When InAuB2C2 (P-3m1) (on the lattice of InHgB2C2) is calculated with rVV10, the mean distance to the nearest neighbour is 2.034 Å and the mean distance from the Au site to its 6 nearest neighbours is 2.832 Å.
When RuCoNiSi₆ (P3m1) (+0.75% shear, axes [11-20] and [0001]) is calculated with DFT (PBEsol), the mean distance to the nearest neighbour is 2.319 Å, the shortest distance from Si to its first shell of neighbours is 2.264 Å and the longest distance from Si to its first shell of neighbours is 2.912 Å.